Y5Pd4In (space group P4/mmm) was studied in r2SCAN meta-GGA, where its n(In 5p) per atom summed over filled states equals 2.3 and its occupied In 5p band centre relative to EF equals -2.06 eV.

Sr3Ga3TaSi2O14 (space group P321) was studied in r2SCAN meta-GGA, where its n(Si 3p) per atom summed over filled states equals 0.9, its normalized first moment of the occupied Si 3p projected density of states about the VBM equals -3.48 eV, its n(O 2p) per atom summed over filled states equals 5.1 and its normalized first moment of the occupied O 2p projected density of states about the VBM equals -1.90 eV.

C5A3 (Ca5Al6O14) was studied in r2SCAN meta-GGA, where its n(Al 3p) per atom summed over filled states equals 0.7, its normalized first moment of the occupied Al 3p projected density of states about the VBM equals -2.85 eV, its n(O 2p) per atom summed over filled states equals 5.3 and its normalized first moment of the occupied O 2p projected density of states about the VBM equals -1.77 eV.

Within r2SCAN meta-GGA, Hf2TcIr (space group Fm-3m) is found to have a n(Hf 5d) per atom summed over filled states of 2.9, an occupied Hf 5d band centre relative to EF of -3.26 eV, a n(Tc 4d) per atom summed over filled states of 6.3, an occupied Tc 4d band centre relative to EF of -2.39 eV, a n(Ir 5d) per atom summed over filled states of 7.8 and an occupied Ir 5d band centre relative to EF of -3.92 eV.

CaMg2Ge (space group P4/nmm) was studied in r2SCAN meta-GGA, where its n(Ge 4s) per atom summed over filled states equals 1.7, its occupied Ge 4s band centre relative to EF equals -8.65 eV, its n(Ge 4p) per atom summed over filled states equals 4.5 and its occupied Ge 4p band centre relative to EF equals -2.44 eV.

Within r²SCAN+U, RaMn2Cm2O7 (space group I4/mmm) is found to have a n(O 2p) per atom summed over filled states of 5.0 and an occupied O 2p band centre relative to EF of -3.92 eV.

Nb3Fe8Ni (space group R3m) was studied in r2SCAN meta-GGA, where its n(Nb 4d) per atom summed over filled states equals 4.3, its occupied Nb 4d band centre relative to EF equals -2.60 eV, its n(Fe 3d) per atom summed over filled states equals 6.8, its occupied Fe 3d band centre relative to EF equals -2.61 eV, its n(Ni 3d) per atom summed over filled states equals 8.8 and its occupied Ni 3d band centre relative to EF equals -1.91 eV.

KAcO2 (space group R-3m) was studied in r2SCAN meta-GGA, where its n(O 2p) per atom summed over filled states equals 4.9 and its normalized first moment of the occupied O 2p projected density of states about the VBM equals -0.99 eV.

Tl3CrSb2Te6 (space group C2/m) was studied in r²SCAN+rVV10, where its n(Tl 6s) per atom summed over filled states equals 1.9, its occupied Tl 6s band centre relative to EF equals -5.51 eV, its n(Tl 6p) per atom summed over filled states equals 1.2, its n(Cr 3d) per atom summed over filled states equals 4.8, its occupied Cr 3d band centre relative to EF equals -2.53 eV and its n(Sb 5s) per atom summed over filled states equals 1.9.

FeP3O11 (space group C2/c) was studied in r²SCAN+U, where its n(Fe 3d) per atom summed over filled states equals 5.5, its normalized first moment of the occupied Fe 3d projected density of states about the VBM equals -6.04 eV, its n(P 3p) per atom summed over filled states equals 1.1, its normalized first moment of the occupied P 3p projected density of states about the VBM equals -5.77 eV, its n(O 2p) per atom summed over filled states equals 4.8 and its normalized first moment of the occupied O 2p projected density of states about the VBM equals -3.39 eV.

SrCu2 (space group C2/m) was studied in r2SCAN meta-GGA, where its n(Cu 3d) per atom summed over filled states equals 9.8 and its occupied Cu 3d band centre relative to EF equals -2.97 eV.

Th(BH4)3 (space group Fm-3c) was studied in r2SCAN meta-GGA, where its n(H 1s) per atom summed over filled states equals 0.9 and its occupied H 1s band centre relative to EF equals -7.27 eV.

Within r2SCAN meta-GGA, LuIrSn (space group P-62m) is found to have a n(Lu 5d) per atom summed over filled states of 2.2, an occupied Lu 5d band centre relative to EF of -2.88 eV, a n(Lu 4f) per atom summed over filled states of 14, an occupied Lu 4f band centre relative to EF of -4.68 eV, a n(Ir 5d) per atom summed over filled states of 8.1 and an occupied Ir 5d band centre relative to EF of -2.57 eV.

Within r2SCAN meta-GGA, GaSnO2F (space group P4mm) is found to have a n(Sn 5p) per atom summed over filled states of 1.1, a normalized first moment of the occupied Sn 5p projected density of states about the VBM of -3.12 eV, a n(O 2p) per atom summed over filled states of 5.0, a normalized first moment of the occupied O 2p projected density of states about the VBM of -3.91 eV, a n(F 2p) per atom summed over filled states of 5.6 and a normalized first moment of the occupied F 2p projected density of states about the VBM of -5.10 eV.

CaCuZn3 (space group Cmcm) was studied in r2SCAN meta-GGA, where its n(Cu 3d) per atom summed over filled states equals 9.8, its occupied Cu 3d band centre relative to EF equals -3.26 eV, its n(Zn 3d) per atom summed over filled states equals 10 and its occupied Zn 3d band centre relative to EF equals -7.54 eV.

Ca3Ga2 (space group C2/c) was studied in r2SCAN meta-GGA, where its n(Ga 4s) per atom summed over filled states equals 1.5, its occupied Ga 4s band centre relative to EF equals -5.87 eV, its n(Ga 4p) per atom summed over filled states equals 3.2 and its occupied Ga 4p band centre relative to EF equals -1.38 eV.

SmAsO4 (space group I41/amd) was studied in r2SCAN meta-GGA, where its n(Sm 5d) per atom summed over filled states equals 1.1, its normalized first moment of the occupied Sm 5d projected density of states about the VBM equals -2.62 eV, its n(As 4s) per atom summed over filled states equals 0.5, its normalized first moment of the occupied As 4s projected density of states about the VBM equals -7.75 eV, its n(As 4p) per atom summed over filled states equals 1.2 and its normalized first moment of the occupied As 4p projected density of states about the VBM equals -4.27 eV.

Nb3Mo2Rh (space group Cmmm) was studied in r2SCAN meta-GGA, where its n(Nb 4d) per atom summed over filled states equals 4.1, its occupied Nb 4d band centre relative to EF equals -2.63 eV, its n(Mo 4d) per atom summed over filled states equals 5.3, its occupied Mo 4d band centre relative to EF equals -2.29 eV, its n(Rh 4d) per atom summed over filled states equals 8.2 and its occupied Rh 4d band centre relative to EF equals -3.41 eV.

CsKNaSb (space group P-3m1) was studied in r²SCAN+rVV10, where its n(Cs 5p) per atom summed over filled states equals 6.0, its normalized first moment of the occupied Cs 5p projected density of states about the VBM equals -9.67 eV, its n(K 3p) per atom summed over filled states equals 6.0, its normalized first moment of the occupied K 3p projected density of states about the VBM equals -14.63 eV, its n(Sb 5s) per atom summed over filled states equals 1.8 and its normalized first moment of the occupied Sb 5s projected density of states about the VBM equals -7.30 eV.

Within r2SCAN meta-GGA, HfNb3Cr8 (space group P3m1) is found to have a n(Hf 5d) per atom summed over filled states of 3.0, an occupied Hf 5d band centre relative to EF of -2.18 eV, a n(Nb 4d) per atom summed over filled states of 4.2, an occupied Nb 4d band centre relative to EF of -2.30 eV, a n(Cr 3d) per atom summed over filled states of 5.2 and an occupied Cr 3d band centre relative to EF of -1.99 eV.

Zr2Ru5InB2 (space group P4/mbm) was studied in r2SCAN meta-GGA, where its n(In 5p) per atom summed over filled states equals 2.2, its occupied In 5p band centre relative to EF equals -3.08 eV, its n(B 2p) per atom summed over filled states equals 2.4 and its occupied B 2p band centre relative to EF equals -3.92 eV.

Y2FeCuC (space group P4/mmm) was studied in r2SCAN meta-GGA, where its n(C 2p) per atom summed over filled states equals 3.5 and its occupied C 2p band centre relative to EF equals -3.12 eV.

Ti2CuSb3 (space group P-4m2) was studied in r2SCAN meta-GGA, where its n(Ti 3d) per atom summed over filled states equals 3.0, its occupied Ti 3d band centre relative to EF equals -1.57 eV, its n(Cu 3d) per atom summed over filled states equals 9.7, its occupied Cu 3d band centre relative to EF equals -3.09 eV, its n(Sb 5s) per atom summed over filled states equals 1.7 and its occupied Sb 5s band centre relative to EF equals -9.43 eV.

Within r²SCAN+rVV10, TlHgInCl4 (space group C2/m) is found to have a n(Tl 6s) per atom summed over filled states of 2.0, a normalized first moment of the occupied Tl 6s projected density of states about the VBM of -3.78 eV, a n(Tl 6p) per atom summed over filled states of 0.7, a n(Hg 5d) per atom summed over filled states of 10, a normalized first moment of the occupied Hg 5d projected density of states about the VBM of -4.52 eV and a n(In 5s) per atom summed over filled states of 0.8.

C8H5NiS3Se2 (space group P21) was studied in r²SCAN+rVV10, where its n(Ni 3d) per atom summed over filled states equals 8.5, its normalized first moment of the occupied Ni 3d projected density of states about the VBM equals -2.70 eV, its n(C 2p) per atom summed over filled states equals 3.1, its n(H 1s) per atom summed over filled states equals 0.7, its normalized first moment of the occupied H 1s projected density of states about the VBM equals -7.61 eV and its n(Se 4p) per atom summed over filled states equals 4.2.

La6CoNiIn2 (space group P-1) was studied in r2SCAN meta-GGA, where its n(Ni 3d) per atom summed over filled states equals 8.8, its occupied Ni 3d band centre relative to EF equals -2.78 eV, its n(In 5s) per atom summed over filled states equals 1.3, its occupied In 5s band centre relative to EF equals -4.87 eV, its n(In 5p) per atom summed over filled states equals 2.4 and its occupied In 5p band centre relative to EF equals -0.83 eV.

CrPd6Al (space group Cmmm) was studied in r2SCAN meta-GGA, where its n(Cr 3d) per atom summed over filled states equals 4.8, its occupied Cr 3d band centre relative to EF equals -1.85 eV, its n(Pd 4d) per atom summed over filled states equals 9.3, its occupied Pd 4d band centre relative to EF equals -2.83 eV, its n(Al 3p) per atom summed over filled states equals 2.0 and its occupied Al 3p band centre relative to EF equals -3.88 eV.

Within r2SCAN meta-GGA, SrPt4Si4 (space group I422) is found to have a n(Pt 5d) per atom summed over filled states of 9.0, an occupied Pt 5d band centre relative to EF of -4.83 eV, a n(Si 3p) per atom summed over filled states of 2.9 and an occupied Si 3p band centre relative to EF of -5.11 eV.

Li2TlScI6 (space group R3) was studied in r²SCAN+rVV10, where its n(Tl 6s) per atom summed over filled states equals 2.0, its normalized first moment of the occupied Tl 6s projected density of states about the VBM equals -3.96 eV, its n(Tl 6p) per atom summed over filled states equals 1.0, its n(Sc 3d) per atom summed over filled states equals 1.6, its n(I 5p) per atom summed over filled states equals 5.4 and its normalized first moment of the occupied I 5p projected density of states about the VBM equals -1.81 eV.

La(BF4)3 (space group P63/m) was studied in r2SCAN meta-GGA, where its n(La 5d) per atom summed over filled states equals 0.8, its normalized first moment of the occupied La 5d projected density of states about the VBM equals -3.58 eV, its n(La 4f) per atom summed over filled states equals 0.2, its normalized first moment of the occupied La 4f projected density of states about the VBM equals -2.57 eV, its n(B 2p) per atom summed over filled states equals 0.8 and its normalized first moment of the occupied B 2p projected density of states about the VBM equals -4.40 eV.

Co4GeN (space group C2/c) was studied in r2SCAN meta-GGA, where its n(N 2p) per atom summed over filled states equals 4.2 and its occupied N 2p band centre relative to EF equals -7.43 eV.

C8H12BGaIN4S2 (space group C2/m) was studied in r²SCAN+rVV10, where its n(S 3p) per atom summed over filled states equals 4.3, its normalized first moment of the occupied S 3p projected density of states about the VBM equals -2.50 eV, its n(I 5p) per atom summed over filled states equals 5.4 and its normalized first moment of the occupied I 5p projected density of states about the VBM equals -1.42 eV.